strained cells' levels (r²SCAN, without spin-orbit coupling) predicts that Ca₄PdO₆ [R3̄c] has a holes' deformation potential of 1.3 eV. r²SCAN+U with independent particles and r²SCAN+U's gap gives wolframite-type nickel(II) molybdate a spread of the onset of absorption between polarisations of 0.14 eV, an electronic permittivity by independent particles of 6.77, an absorption coefficient at 589 nm of 0.00 per μm and a limiting solar efficiency of a film 30 nm thick of 5.0 %. DFT (r2SCAN) predicts that sodium orthogermanate [P1̄] has a net moment of 0.00 μB per atom. DFT (r2SCAN) gives LiSr₃Ti₅Ta₃O₂₁ [Cmc2₁] a density of 5.72 g/cm³, an energy above competing phases of 27 meV/atom and a cohesive energy of 6.73 eV/atom. DFT (r2SCAN) predicts that Zr₄Co₂In₃Sn₂ [P2/m] has a volume of 20.4 Å³ per atom. DFT (r2SCAN) gives Rb2HfO3 [Pnma] a density of 5.69 g/cm³, an energy above competing phases of -50 meV/atom and a cohesive energy of 5.43 eV/atom. hybrid DFT (HSE06) gives Dy₂O₂(CO₃) [Cmcm] (remark: 4f levels left out) a computed band gap of 6.04 eV. r²SCAN+rVV10 predicts that a (103)-oriented Ag₂TeI₄ surface [I4/m] has a surface energy of 0.27 J/m². rev-vdW-DF2 predicts that PbPt₂Te₃ [P3̄m1] has a density of 10.38 g/cm³, an energy above competing phases of -11 meV/atom and a states at Fermi level of 0.52 per eV per atom. perturbation theory (r²SCAN) gives GaAlSb₂ [R3m] an electronic permittivity, as AMSET was given it of 12.7. AMSET without the carriers' screening of phonons (r²SCAN's bands fitted to HSE06's, with spin-orbit coupling) predicts that Sc₂GeTe₄ [C2/m] (temperature: 600, bands: hse06, carriers: holes, doping: 19) has a mobility of holes at 600 K by AMSET of 18 cm²/(V s), a mobility of holes at 600 K by AMSET along the second-best axis of 17 cm²/(V s), a share of polar phonons in the pure crystal's scattering of holes at 600 K of 97 %, a rate at which polar phonons scatter holes in the pure crystal at 600 K of 164.5 per ps, a mobility with 10¹⁹ holes per cm³ at 600 K by AMSET of 17 cm²/(V s) and a conductivity with 10¹⁹ holes per cm³ at 600 K by AMSET of 27 S/cm. r²SCAN+rVV10 predicts that CdAl4Sb4S [I-4] has a density of 4.41 g/cm³, an energy above competing phases of 78 meV/atom and a cohesive energy of 3.36 eV/atom. HSE06, on the structure from r²SCAN predicts that NiMnSc2O6 [P21/c] has an electronic permittivity of 5.35. DFT (r2SCAN) predicts that Y₃AlS₆ [Cmc2₁] has a lattice thermal conductivity in its best direction at 300 K by the Boltzmann equation in r2SCAN of 3.92 W/(m K). DFT (r2SCAN) gives a (111̄)-oriented BaSrCoN₂ surface [C2/m] a surface energy of 0.44 J/m². DFT (r2SCAN) predicts that Ba₃CrSe₅ [P6₃/mcm] has a contrast of the reflectance between polarisations at 633 nm of 1 points, a mean ε2 of the transitions between bands from 800 to 2500 nm of 1.0, a mean absorption of a small sphere in water from 700 to 1350 nm of 8.5 μm² per μm³ and a mean absorption of a small sphere in water from 400 to 700 nm of 8.0 μm² per μm³.